First-principles data

Crystal; Symmetry; Case; Theory; Remark; Result
ilmenite-type ZnGeO3; -; substitutional Nb on the Zn site, site fraction 1/8; PBEsol; doubtful: the moment doesn't fit the electron count, so bands are partly filled on this k-mesh; "M_tot per cell 2.482 Bohr magnetons; maximum local spin moment 1.171 Bohr magnetons"
HfZrMoZn (110); F-43m; t_film = 4.7 Å; HSE06; -; DOS within ~0.2 eV of E_F 0.867 states/eV per atom
Cs2CeCl6 (111); Fm-3m; t_film = 12.2 Å; MACE-MPA-0 (machine-learned potential); -; surface formation energy 0.0 J/m2
Ti5MoZn4; P4/mmm; neutral antisite Zn on the Ti sublattice (site 2 of 3), 40 atoms/cell; HSE06; -; DOS within ~0.4 eV of E_F 0.555 states/eV per atom
Zr3TaSe8; C2/m; sheet, 1 layer; optB88-vdW; -; E_vac − E_F 5.3 eV
Pd2NiGe4 (11-20); R-3m; t_film = 5.8 Å; HSE06; doubtful: it includes the strain energy of another functional's geometry; surface formation energy 0.9 J/m2
monoclinic CaGe2O5; -; substitutional In on the Ge site (4-fold site), site fraction 1/8; PBEsol; -; "calculated max. energy gap near E_F 2.091 eV; calculated occupied-unoccupied gap 0.066 eV"
LaTeSe2O; P4/nmm; -; r2SCAN; -; DOS within ~0.2 eV of E_F 0.145 states/eV per atom